DFT results

With LDA on r2SCAN+rVV10 geometries, we obtain for (La_Zr, V_O) defect pair at the 180° domain wall parallel to (010) in the polar orthorhombic Pca2₁ phase of ZrO2 (with the tetragonal pattern kept and the polar layers in register, charge +1, defect at (0, 0, 0) and (-0.25, -0.25, 0.25) of the non-polar parent's cell, 3-fold O site, one defect per 54 Å² of wall, wall moving with oxygen staying in its cation tetrahedron) (remark: not checked against measurements) a barrier for the same area of wall without the defect of 0.174 eV.
With LDA on r2SCAN+rVV10 geometries, we obtain for a vacancy of Al at the 180° domain wall on (11-20) in wurtzite AlN (the armchair inversion boundary, charge -3, one defect per 107 Å² of wall, wall moving held flat) (remark: not checked against measurements) a barrier for the same area of wall without the defect of 1.946 eV.
Calculations on silicon substituting for aluminum at the 180-degree domain wall on (11-20) in wurtzite AlN (the armchair inversion boundary, charge +1, one defect per 107 Å² of wall, wall moving held flat) with r2SCAN+rVV10 (remark: not checked against measurements) yield a barrier for the same area of wall without the defect of 2.042 eV.
With HSE06 on r2SCAN+rVV10 geometries, we obtain for Fe_Li at the 180° (11-20) DW in R3c-LiNbO3 (the Y wall, charge +2, defect at (0.25, 0.25, 0.25) of the non-polar parent's rhombohedral cell, one defect per 82 Å² of wall) (remark: not checked against measurements) a barrier for the same area of wall without the defect of 0.219 eV.
Calculations on Mg-doped 180° (010) domain wall (Mg on the Hf site) in the polar orthorhombic Pca2_1 phase of Hf0.5Zr0.5O2 (with the tetragonal pattern kept and the polar layers in register, cations ordered in planes that alternate along c, charge -2, defect at (0, 0, 0) of the non-polar parent's cell, one defect per 53 Å² of wall, wall moving with oxygen staying in its cation tetrahedron) with PBEsol on r2SCAN+rVV10 geometries (remark: not checked against measurements) yield a barrier for the same area of wall without the defect of 0.127 eV.
Calculations on La-doped 180° (010) domain wall (La on the Hf site) in the polar orthorhombic Pca2_1 phase of HfO2 (with the tetragonal pattern reversed and the polar layers in register, which is locally Pbca, charge -1, defect at (0, 0, 0) of the non-polar parent's cell, one defect per 106 Å² of wall, wall moving with oxygen crossing the cation plane) with LDA on r2SCAN+rVV10 geometries (remark: not checked against measurements) yield a barrier for the same area of wall without the defect of 1.542 eV.
With HSE06 on r2SCAN+rVV10 geometries, we obtain for (Al_Hf, V_O) defect pair at the 180° domain wall parallel to (110) in the polar orthorhombic Pca2₁ phase of HfO2 (with the tetragonal pattern reversed and the polar layers in register, charge +1, defect at (0, 0, 0) and (0.25, -0.25, 0.25) of the non-polar parent's cell, 3-fold O site, one defect per 73 Å² of wall, wall moving with oxygen crossing the cation plane) (remark: not checked against measurements; depends on the cell's width) a barrier for the same area of wall without the defect of 0.308 eV.
With HSE06 on r2SCAN+rVV10 geometries, we obtain for germanium substituting for aluminum at the 180-degree domain wall on (11-20) in wurtzite AlN (the armchair inversion boundary, charge +1, one defect per 107 Å² of wall, wall moving held flat) (remark: not checked against measurements) a barrier for the same area of wall without the defect of 2.017 eV.
With LDA on r2SCAN+rVV10 geometries, we obtain for N-doped 180° (010) domain wall (N on the O site) in the polar orthorhombic Pca2_1 phase of ZrO2 (with the tetragonal pattern reversed and the polar layers in register, which is locally Pbca, charge -1, defect at (0.25, 0.25, 0.25) of the non-polar parent's cell, 4-fold O site, one defect per 54 Å² of wall, wall moving with oxygen crossing the cation plane) (remark: not checked against measurements) a barrier for the same area of wall without the defect of 0.690 eV.
Calculations on C-doped 180° (010) domain wall (C on the O site) in the polar orthorhombic Pca2_1 phase of Hf0.5Zr0.5O2 (with the tetragonal pattern reversed and the polar layers in register, which is locally Pbca, cations ordered in planes that alternate along c, charge -2, defect at (0.25, 0.75, 0.25) of the non-polar parent's cell, 3-fold O site, one defect per 53 Å² of wall, wall moving with oxygen crossing the cation plane) with r2SCAN+rVV10 (remark: not checked against measurements) yield a barrier for the same area of wall without the defect of 0.743 eV.
Calculations on silicon substituting for gallium at the 180-degree domain wall on (10-10) in wurtzite GaN (the zigzag inversion boundary IDB*, charge +1, one defect per 99 Å² of wall, wall moving held flat) with LDA on r2SCAN+rVV10 geometries (remark: not checked against measurements) yield a barrier for the same area of wall without the defect of 3.459 eV.
With r2SCAN on r2SCAN+rVV10 geometries, we obtain for lanthanum substituting for zinc at the 180-degree domain wall on (21-30) in wurtzite ZnO (an IDB* with a kink every 2½ cells, whose step moves those kinks, charge +1, one defect per 89 Å² of wall) (remark: not checked against measurements) a barrier for the same area of wall without the defect of 0.486 eV.
Calculations on W-doped 180° (010) domain wall (W on the Hf site) in the polar orthorhombic Pca2_1 phase of HfO2 (with the tetragonal pattern reversed and the polar layers in register, which is locally Pbca, charge +2, defect at (0, 0, 0) of the non-polar parent's cell, one defect per 53 Å² of wall, wall moving with oxygen crossing the cation plane) with HSE06 on r2SCAN+rVV10 geometries (remark: not checked against measurements) yield a barrier for the same area of wall without the defect of 0.930 eV.
With r2SCAN on r2SCAN+rVV10 geometries, we obtain for a vacancy of O at the 180° domain wall on (11-20) in R3c LiNbO3 (the Y wall, charge +2, defect at (0.25, 0.625, 0.875) of the non-polar parent's rhombohedral cell, one defect per 82 Å² of wall) (remark: not checked against measurements) a barrier for the same area of wall without the defect of 0.214 eV.
With PBEsol on r2SCAN+rVV10 geometries, we obtain for W in place of Ti at the 180° domain wall on (100) in tetragonal BaTiO3 (with a and b clamped to SrTiO3, charge +2, defect at (0.5, 0.5, 0.5) of the non-polar parent's cell, one defect per 65 Å² of wall, wall moving held flat) (remark: not checked against measurements) a barrier for the same area of wall without the defect of 0.307 eV.
With PBEsol on r2SCAN+rVV10 geometries, we obtain for Sc_Al–V_N complex at the 180° (21-30) domain wall in wurtzite AlN (an IDB* with a kink every 2½ cells, whose step moves those kinks, charge +1, defect at (0.333, 0.667, 0) and (-0.333, 0.333, 0) of the non-polar parent's cell, one defect per 82 Å² of wall) (remark: not checked against measurements) a barrier for the same area of wall without the defect of 0.940 eV.
Calculations on (Al_Zr, V_O) defect pair at the 180° domain wall parallel to (100) in the polar orthorhombic Pca2₁ phase of ZrO2 (with the tetragonal pattern reversed and the polar layers in register, charge +1, defect at (0, 0, 0) and (-0.25, -0.25, 0.25) of the non-polar parent's cell, 3-fold O site, one defect per 51 Å² of wall, wall moving with oxygen crossing the cation plane) with r2SCAN on r2SCAN+rVV10 geometries (remark: not checked against measurements) yield a barrier for the same area of wall without the defect of 0.071 eV.
Calculations on zirconium substituting for aluminum at the 180-degree domain wall on (10-10) in wurtzite AlN (the zigzag inversion boundary IDB*, charge +1, one defect per 93 Å² of wall, wall moving held flat) with LDA on r2SCAN+rVV10 geometries (remark: not checked against measurements) yield a barrier for the same area of wall without the defect of 2.976 eV.
With r2SCAN+rVV10, we obtain for La in place of Hf paired with a vacancy of O at the 180° domain wall on (010) in polar orthorhombic (Pca21) Hf0.5Zr0.5O2 (with the tetragonal pattern reversed and the polar layers in register, which is locally Pbca, cations ordered in planes that alternate along c, charge +1, defect at (0, 0, 0) and (-0.25, -0.25, -0.25) of the non-polar parent's cell, 3-fold O site, one defect per 53 Å² of wall, wall moving with oxygen crossing the cation plane) (remark: not checked against measurements) a barrier for the same area of wall without the defect of 0.743 eV.
With PBEsol on r2SCAN+rVV10 geometries, we obtain for Hf in place of Al at the 180° domain wall on (10-10) in wurtzite AlN (the zigzag inversion boundary IDB*, charge +1, one defect per 93 Å² of wall, wall moving held flat) (remark: not checked against measurements) a barrier for the same area of wall without the defect of 2.868 eV.
Calculations on Y in place of Hf at the 180° domain wall on (010) in polar orthorhombic (Pca21) HfO2 (with the tetragonal pattern kept and the polar layers in register, charge -1, defect at (0, 0, 0) of the non-polar parent's cell, one defect per 53 Å² of wall, wall moving with oxygen staying in its cation tetrahedron) with r2SCAN on r2SCAN+rVV10 geometries (remark: not checked against measurements) yield a barrier for the same area of wall without the defect of 0.282 eV.
With HSE06 on r2SCAN+rVV10 geometries, we obtain for zinc substituting for aluminum at the 180-degree domain wall on (10-10) in wurtzite AlN (the zigzag inversion boundary IDB*, charge -1, one defect per 93 Å² of wall, wall moving held flat) (remark: not checked against measurements) a barrier for the same area of wall without the defect of 3.071 eV.
With PBEsol on r2SCAN+rVV10 geometries, we obtain for Y in place of Zr at the 180° domain wall on (010) in polar orthorhombic (Pca21) ZrO2 (with the tetragonal pattern reversed and the polar layers in register, which is locally Pbca, charge -1, defect at (0, 0, 0) of the non-polar parent's cell, one defect per 54 Å² of wall, wall moving with oxygen crossing the cation plane) (remark: not checked against measurements) a barrier for the same area of wall without the defect of 0.650 eV.
Calculations on In in place of Ti at the head-to-tail 90° domain wall on (101) in tetragonal PbTiO3 (charge -1, defect at (0.5, 0.5, 0.5) of the non-polar parent's cell, one defect per 89 Å² of wall) with PBEsol on r2SCAN+rVV10 geometries (remark: not checked against measurements; a lower bound) yield a barrier for the same area of wall without the defect of 0.047 eV.
Calculations on (Gd_Hf, V_O) defect pair at the 180° domain wall parallel to (010) in the polar orthorhombic Pca2₁ phase of HfO2 (with the tetragonal pattern reversed and the polar layers in register, which is locally Pbca, charge +1, defect at (0, 0, 0) and (0.25, -0.25, 0.25) of the non-polar parent's cell, 3-fold O site, one defect per 53 Å² of wall, wall moving with oxygen crossing the cation plane) with HSE06 on r2SCAN+rVV10 geometries (remark: not checked against measurements) yield a barrier for the same area of wall without the defect of 0.930 eV.
With r2SCAN on r2SCAN+rVV10 geometries, we obtain for an interstitial O at the 180° domain wall on (010) in polar orthorhombic (Pca21) HfO2 (with the tetragonal pattern kept and the polar layers in register, charge -2, defect at (0, 0, 0.5) of the non-polar parent's cell, one defect per 53 Å² of wall, wall moving with oxygen staying in its cation tetrahedron) (remark: not checked against measurements) a barrier for the same area of wall without the defect of 0.282 eV.
Calculations on a vacancy of O at the 180° domain wall on (100) in polar orthorhombic (Pca21) ZrO2 (with the tetragonal pattern reversed and the polar layers in register, charge +2, defect at (0.25, 0.75, 0.25) of the non-polar parent's cell, 3-fold O site, one defect per 51 Å² of wall, wall moving with oxygen crossing the cation plane) with r2SCAN+rVV10 (remark: not checked against measurements) yield a barrier for the same area of wall without the defect of 0.077 eV.
With PBEsol on r2SCAN+rVV10 geometries, we obtain for magnesium substituting for aluminum at the 180-degree domain wall on (10-10) in wurtzite AlN (the zigzag inversion boundary IDB*, at +4% biaxial strain across the polar axis, charge -1, one defect per 94 Å² of wall, wall moving held flat) (remark: not checked against measurements) a barrier for the same area of wall without the defect of 1.765 eV.
With HSE06 on r2SCAN+rVV10 geometries, we obtain for (Sr_Hf, V_O) defect pair at the 180° domain wall parallel to (010) in the polar orthorhombic Pca2₁ phase of HfO2 (with the tetragonal pattern kept and the polar layers in register, charge 0, defect at (0, 0, 0) and (0.25, -0.25, -0.25) of the non-polar parent's cell, 3-fold O site, one defect per 53 Å² of wall, wall moving with oxygen staying in its cation tetrahedron) (remark: not checked against measurements) a barrier for the same area of wall without the defect of 0.254 eV.
Calculations on Cr in place of Al at the 180° domain wall on (21-30) in wurtzite AlN (an IDB* with a kink every 2½ cells, whose step moves those kinks, charge 0, one defect per 82 Å² of wall) with LDA on r2SCAN+rVV10 geometries (remark: not checked against measurements) yield a barrier for the same area of wall without the defect of 0.977 eV.
Calculations on Si-doped 180° (010) domain wall (Si on the Hf site) in the polar orthorhombic Pca2_1 phase of HfO2 (with the tetragonal pattern kept and the polar layers in register, at -1% biaxial strain across the polar axis, charge 0, defect at (0, 0, 0) of the non-polar parent's cell, one defect per 53 Å² of wall, wall moving with oxygen staying in its cation tetrahedron) with HSE06 on r2SCAN+rVV10 geometries (remark: not checked against measurements) yield a barrier for the same area of wall without the defect of 0.193 eV.
With HSE06 on r2SCAN+rVV10 geometries, we obtain for a vacancy of O at the 180° domain wall on (100) in polar orthorhombic (Pca21) Hf0.5Zr0.5O2 (with the tetragonal pattern reversed and the polar layers in register, cations ordered in planes that alternate along c, charge 0, defect at (0.25, 0.75, 0.25) of the non-polar parent's cell, 3-fold O site, one defect per 51 Å² of wall, wall moving with oxygen crossing the cation plane) (remark: not checked against measurements) a barrier for the same area of wall without the defect of 0.106 eV.